Calculated properties

## C5H6OS (space group #14)
r2SCAN+rVV10 results
theoretical E_g: 3.74 eV

## TbNi2Si2 (space group #139)
DFT (r2SCAN) results
Tb 5d projected DOS at the Fermi level (states/eV per Tb atom): 0.66
Ni 3d projected DOS at the Fermi level (states/eV per Ni atom): 0.73
Si 3p projected DOS at the Fermi level (states/eV per Si atom): 0.32

## MnAu8Al2 (space group #2)
DFT (r2SCAN) results
theoretical E_g: 0.00 eV

## Cu2CdO4 (space group #88)
DFT (r2SCAN) results
mean Cu Bader volume: 8.8 Å³
mean Cd Bader volume: 13.4 Å³
mean O Bader volume: 10.9 Å³

## ScRu2Ge2 (space group #139)
DFT (r2SCAN) results
EFG V_zz (Sc): -4.13 ×10²¹ V/m²
η_Q(Sc): 0.00
abs(C_Q) for Sc: 22.0 MHz
highest Sc NQR frequency: 4.71 MHz
EFG V_zz (Ru): 5.50 ×10²¹ V/m²
η_Q(Ru): 0.00

## Cs2RbSiF7 (space group #65)
DFT (r2SCAN) results
cesium 5p occupation number per atom: 5.9
occupied Cs 5p band centre relative to the VBM: -5.46 eV
rubidium 4p occupation number per atom: 6.0
occupied Rb 4p band centre relative to the VBM: -8.29 eV
silicon 3p occupation number per atom: 0.6
occupied Si 3p band centre relative to the VBM: -5.39 eV

## EuMnRhGe2 (space group #119)
DFT (r2SCAN) results
free-carrier plasma frequency: 1.96 eV
root-mean-square Fermi velocity: 1.96 ×10⁵ m/s
bulk resistivity × electron mean free path: 26.9 ×10⁻¹⁶ Ω m²
minimum plasma frequency: 1.70 eV
Drude plasma energy (maximum over directions): 2.09 eV
ρ_0λ along the best axis: 24.2 ×10⁻¹⁶ Ω m²

## La2YbNbO6 (space group P21/c)
DFT (r2SCAN) results
formation energy relative to the convex hull: 68 meV atom⁻¹
energy of cohesion: 6.71 eV atom⁻¹
density: 7.50 g/cm3
spin-orbit-corrected formation energy per atom: -3.377 eV atom⁻¹

## Ba3Fe3TaSi2O14 (space group P321)
r2SCAN+U shifted to the HSE06 gap results
refractive index at 589 nm (E ⊥ c): 1.89
index of refraction for c-polarized light (589 nm): 1.95

## Rb2CrMoN4 (space group #146)
r2SCAN shifted to the HSE06 gap results
theoretical optical absorption onset relative to E_g: 0.42 eV
direct optical absorption onset E_onset at 10 μm⁻¹: 1.67 eV
α_dir(589 nm): 63 per μm
ideal solar cell efficiency for a 0.5 μm thick absorber with direct absorption only: 20.5 %

## Y3Mg (space group #123)
DFT (r2SCAN) results
imaginary dielectric function ε_2 (interband only) at 3 eV: 9.5
imaginary dielectric function ε_2 (interband only) at 5 eV: 3.7

## Pd3Au2Ga8 (space group Cmmm)
DFT (r2SCAN) results
density of states at the Fermi level with spin-orbit coupling: 0.29 per eV per atom

## CaPtZn2Si (space group #44)
DFT (r2SCAN) results
G-modulus: 31.9 GPa
Young's modulus: 86.0 GPa
Poisson's coefficient ν: 0.35
density: 7.35 g/cm3
bulk modulus: 91.9 GPa
universal anisotropic index: 0.43

## MnAl2I8 (space group #12)
r2SCAN+U+rVV10 results
hole effective mass along a direction 18° from [10−1]: 2.6 m0
hole effective mass along the b axis: 3.4 m0
hole effective mass along a direction 22° from [101]: 7.6 m0

## Sc2MgPd4In (space group P4/mmm)
DFT (r2SCAN) results
Sc 3d projected DOS at the Fermi level (states/eV per Sc atom): 0.78
Pd 4d projected DOS at the Fermi level (states/eV per Pd atom): 0.21
In 5s projected DOS at the Fermi level (states/eV per In atom): 0.064
In 5p projected DOS at the Fermi level (states/eV per In atom): 0.58

## Tl4CePu3S8 (space group R-3m)
r2SCAN+rVV10 shifted to the HSE06 gap results
theoretical optical absorption onset relative to E_g: 0.13 eV
direct optical absorption onset E_onset at 10 μm⁻¹: 3.15 eV
α_dir(589 nm): 0.00 per μm
ideal solar cell efficiency for a 0.5 μm thick absorber with direct absorption only: 10.5 %

## La8Zn2Ga (space group C2/m)
DFT (r2SCAN) results
imaginary dielectric function ε_2 (interband only) at 3 eV: 9.5
imaginary dielectric function ε_2 (interband only) at 5 eV: 4.2

## CH10BN3 (space group #141)
r2SCAN+rVV10 shifted to the HSE06 gap results
direct optical absorption onset E_onset at 1 μm⁻¹: 7.10 eV
theoretical optical absorption onset relative to E_g: 0.29 eV
direct optical absorption onset E_onset at 10 μm⁻¹: 7.15 eV
α_dir(589 nm): 0.00 per μm
ideal solar cell efficiency for a 0.5 μm thick absorber with direct absorption only: 0.0 %

## Au3Zn5 (space group #65)
DFT (r2SCAN) results
cell volume per atom: 15.3 Å3/atom

## Li3Pd2Ga3 (space group #160)
DFT (r2SCAN) results
Li–Ga nearest-neighbor distance: 2.55 Å
Pd–Ga nearest-neighbor distance: 2.59 Å
Li–Li nearest-neighbor distance: 2.62 Å

## CrPSe2S2 (space group C2/m)
r2SCAN+rVV10 results
theoretical smallest valence-to-conduction band separation at the same k-point: 1.16 eV

## Sr2Ru2Ge2C (space group #12)
DFT (r2SCAN) results
G-modulus: 40.3 GPa
Young's modulus: 100 GPa
Poisson's coefficient ν: 0.24
density: 6.21 g/cm3
bulk modulus: 60.1 GPa
universal anisotropic index: 1.6

## Na5Nd4Si4O16F (space group #82)
r2SCAN shifted to the HSE06 gap results
refractive index in the long-wavelength limit: 1.71
optical dielectric constant: 2.92
index of refraction n for 589 nm light: 1.73
long-wavelength birefringence: 0.010
optical anisotropy Δn (589 nm): 0.010
Abbe value: 57

## Ac2TiVO6 (space group #14)
r2SCAN+U results
electron DOS mass m_de: 3.0 m0
effective density of states for electrons at T = 300 K: 1.3e+20 cm^-3
splitting between the lowest CB and the next like-spin CB: 0.12 eV
m_h: 3.8 m0
hole density-of-states effective mass: 5.5 m0
effective density of states in the valence band at 300 K: 3.2e+20 cm^-3